When the β-KBiS2 (10-10) surface (3.6 Å film) is calculated with PET-OMat-S (machine-learned potential), the surface energy σ is 0.39 J m⁻².

When the tetragonal LiGaO2 (001) surface (P4_12_12, No. 92) (9.6 Å film) is calculated with SevenNet-l3i5 (machine-learned potential), the surface energy σ is 1.28 J m⁻².

We ran DFT-PBE on the orthorhombic ordered Hf0.5Ti0.5N (010) surface (Pmmn, No. 59) (4.4 Å film) and found that its surface energy σ is 1.38 J m⁻².

When the (001) surface of Co2Cu (P2/m) (6.1 Å film) is calculated with MEAM (force field), the surface energy σ is 1.51 J m⁻².

We ran DFT (LDA) on the rhombohedral CoPd (11-20) surface (R-3m, No. 166) (9.2 Å film) (remark: doubtful: it includes the strain energy of another functional's geometry) and found that its surface energy σ is 2.42 J m⁻².

When the tetragonal SrPd2Ge2 (100) surface (I4/mmm, No. 139) (6.5 Å film) is calculated with optB88-vdW (remark: doubtful: it includes the strain energy of another functional's geometry), the surface energy σ is 1.01 J m⁻².

We ran DFT-PBEsol on the (0001) surface of rhombohedral Bi (R-3m) (15.5 Å film) and found that its surface energy σ is 0.29 J m⁻². Experimentally, Bi (phase not stated) has a mean surface energy of 0.55 J/m² (523 K, approximate value).

We ran SevenNet-0 (machine-learned potential) on the fluorite-type CoSi2 (111) surface (15.5 Å film) and found that its surface energy σ is 0.86 J m⁻².

We ran DFT-r2SCAN on the tetragonal LaZnSbO (100) surface (P4/nmm, No. 129) (8.4 Å film) and found that its surface energy σ is 0.74 J m⁻².

When the (11-20) surface of LiGaTe2 (R3m) (15.4 Å film) is calculated with DFT-r2SCAN (remark: doubtful: it includes the strain energy of another functional's geometry), the surface energy σ is 0.17 J m⁻².

We ran DFT-r2SCAN on the monoclinic ordered Ge0.5Si0.5O2 (001) surface (P2_1, No. 4) (7.0 Å film) and found that its surface energy σ is 1.74 J m⁻².

When the cubic AlP (110) surface (3.9 Å film) is calculated with DFT-PBEsol, the surface energy σ is 0.81 J m⁻².

When the (100) surface of tetragonal SrTiO3 (I4/mcm) (5.6 Å film) is calculated with DFT-PBE, the surface energy σ is 0.78 J m⁻².

We ran DFT-PBEsol on the rhombohedral Hg5SSe2Te2 (11-20) surface (R3m, No. 160) (6.6 Å film) and found that its surface energy σ is 0.19 J m⁻².

We ran r2SCAN+SOC on the zinc-blende TaC (110) surface (6.8 Å film) (remark: doubtful: it includes the strain energy of another functional's geometry) and found that its surface energy σ is 2.31 J m⁻². Measurements on TaC (phase not stated) find a mean surface energy of 1.29 J/m² (1373 K).

We ran DFT-PBEsol on the orthorhombic ScVB2 (100) surface (Pmn2_1, No. 31) (4.6 Å film) and found that its surface energy σ is 2.74 J m⁻².

We ran DFT-PBE on the delafossite InCuO2 (10-10) surface (3.9 Å film) and found that its surface energy σ is 1.17 J m⁻².

When the tetragonal Ni6SiSe2 (100) surface (I4mm, No. 107) (7.1 Å film) is calculated with DFT-PBE (remark: doubtful: it includes the strain energy of another functional's geometry), the surface energy σ is 1.27 J m⁻².

When the rhombohedral ordered Zr0.5Ti0.5C (11-20) surface (R-3m, No. 166) (4.8 Å film) is calculated with PET-OMAD-S (machine-learned potential), the surface energy σ is 3.63 J m⁻².

We ran DFT-PBEsol on the orthorhombic ZrTiN (100) surface (Pmn2_1, No. 31) (4.8 Å film) (remark: doubtful: it includes the strain energy of another functional's geometry) and found that its surface energy σ is 2.57 J m⁻².

When the orthorhombic Ga3AsSb2 (100) surface (Imm2, No. 44) (4.2 Å film) is calculated with DFT-PBEsol, the surface energy σ is 0.49 J m⁻².

We ran DFT-PBEsol on the (100) surface of In3Cu5O4 (P2) (4.5 Å film) (remark: doubtful: it includes the strain energy of another functional's geometry) and found that its surface energy σ is 0.69 J m⁻².

When the (11-20) surface of AgAl (P-6m2) (6.0 Å film) is calculated with PET-OMat-S (machine-learned potential), the surface energy σ is 0.78 J m⁻².

When the L12 AuPd3 (111) surface (11.3 Å film) is calculated with EAM (force field), the surface energy σ is 1.36 J m⁻².